TiPtO4 [P2/m] was studied in AM05, where its D(E) averaged from about 0.4 eV below to about 0.4 eV above EF equals 0.129 states/eV per atom. Within GFN1-xTB (tight binding), niobium diselenide (NbSe2) [P63/mmc] is found to have a D(E) averaged from about 0.4 eV below to about 0.4 eV above EF of 1.004 states/eV per atom. Within GGA-PBEsol, KHf2PbO6 [C2/c] is found to have a D(E) averaged from about 0.4 eV below to about 0.4 eV above EF of 0.213 states/eV per atom. Sn3Pb3C4Ge2 [Pmm2] was studied in r²SCAN, where its D(E) averaged from about 0.4 eV below to about 0.4 eV above EF equals 0.151 states/eV per atom. Ta5S8 [C2/m] ((100)-plane biaxial strain: +0.8%) was studied in LDA, where its D(E) averaged from about 0.4 eV below to about 0.4 eV above EF equals 0.378 states/eV per atom. Within GGA-PBEsol, Sc2Ni9Ga [P4/mmm] (-1.2% biaxial strain in the (001) plane) is found to have a D(E) averaged from about 0.4 eV below to about 0.4 eV above EF of 0.975 states/eV per atom, a spin polarization near the Fermi level of -19.57 %, a maximum local spin moment of 0.284 μB, a strain energy Es of 2.308 meV per atom and an average in-plane stress (tensile positive) of -2.520 GPa. Within LDA, bismuth monosulfide (BiS) [P-3m1] (remark: doubtful) is found to have a D(E) averaged from about 0.4 eV below to about 0.4 eV above EF of 0.152 states/eV per atom. Within HSE06, HfTi2Zn2Al2 [C2/m] ((001)-plane biaxial strain: +0.75%) is found to have a D(E) averaged from about 0.4 eV below to about 0.4 eV above EF of 0.530 states/eV per atom, a strain energy Es of 1.285 meV per atom and an average in-plane stress (tensile positive) of 1.695 GPa. Hf4SnSe8Te2 [P3m1] was studied in rev-vdW-DF2, where its D(E) averaged from about 0.4 eV below to about 0.4 eV above EF equals 0.167 states/eV per atom. Within rev-vdW-DF2, TiMo3Se6Te2 [Imm2] ((010)-plane biaxial strain: +2.25%) is found to have a D(E) averaged from about 0.4 eV below to about 0.4 eV above EF of 0.433 states/eV per atom, a strain energy Es of 10.44 meV per atom and an average in-plane stress (tensile positive) of 3.497 GPa. NiIrPt4Al8 [P2/m] was studied in LDA, where its D(E) averaged from about 0.4 eV below to about 0.4 eV above EF equals 0.258 states/eV per atom. Within GGA-PBEsol, SnSb [Pmna] is found to have a D(E) averaged from about 0.4 eV below to about 0.4 eV above EF of 0.483 states/eV per atom. NbWCu2Al4 [C2] was studied in r²SCAN, where its D(E) averaged from about 0.4 eV below to about 0.4 eV above EF equals 0.557 states/eV per atom. Pt3Al [I4/mcm] was studied in GGA-PBEsol, where its D(E) averaged from about 0.4 eV below to about 0.4 eV above EF equals 0.514 states/eV per atom. Within GGA-PBEsol, PtNi8 [I4/mmm] (FM) is found to have a D(E) averaged from about 0.4 eV below to about 0.4 eV above EF of 1.501 states/eV per atom, a spin polarization near the Fermi level of -61.11 % and a maximum local spin moment of 0.686 μB. Within TM, Sr2YFe3O9 [P-3m1] is found to have a D(E) averaged from about 0.4 eV below to about 0.4 eV above EF of 0.335 states/eV per atom, a spin polarization near the Fermi level of -49.82 % and a maximum local spin moment of 2.870 μB. Within GGA-PBEsol, ordered ZrSe0.5S0.5 [P-3m1] is found to have a D(E) averaged from about 0.4 eV below to about 0.4 eV above EF of 0.392 states/eV per atom. Within r²SCAN, Ta2TiSiC4 [P3m1] (P3m1 configuration, 20% heteroatomic pairs) is found to have a D(E) averaged from about 0.4 eV below to about 0.4 eV above EF of 0.261 states/eV per atom and a ΔE relative to the P3m1 ordered structure (40% unlike pairs) of -10.59 meV per atom. CuGeSiP3 [Cm] (Cm configuration, 57% heteroatomic pairs) was studied in LDA, where its D(E) averaged from about 0.4 eV below to about 0.4 eV above EF equals 0.214 states/eV per atom. Within r²SCAN, Zr5VC6 [C2/m] ((001)-plane biaxial strain: -1.5%) is found to have a D(E) averaged from about 0.4 eV below to about 0.4 eV above EF of 0.256 states/eV per atom, a strain energy Es of 9.505 meV per atom and an average in-plane stress (tensile positive) of -8.307 GPa. Within r2SCAN+rVV10, bismuth diselenide (BiSe2) [Ibam] is found to have a D(E) averaged from about 0.4 eV below to about 0.4 eV above EF of 0.235 states/eV per atom. VHfTaS6 [R-3] (R-3 configuration, 100% heteroatomic pairs) was studied in rev-vdW-DF2, where its D(E) averaged from about 0.4 eV below to about 0.4 eV above EF equals 0.446 states/eV per atom, its spin polarization near the Fermi level equals 55.47 %, its maximum local spin moment equals 1.444 μB and its relative energy E_rel (reference: R3 ordering) equals 0.405 meV per atom. Within PBEsol+SOC, neptunium disilicide (NpSi2) [C2/c] is found to have a D(E) averaged from about 0.4 eV below to about 0.4 eV above EF of 1.601 states/eV per atom, a maximum local spin moment of 2.945 μB and a largest magnitude of the atomic orbital moment μL of 2.647 μB. LuScTe2 [P-3m1] was studied in rMS-RPBEl (remark: doubtful: the cell isn't fully relaxed), where its D(E) averaged from about 0.4 eV below to about 0.4 eV above EF equals 0.529 states/eV per atom.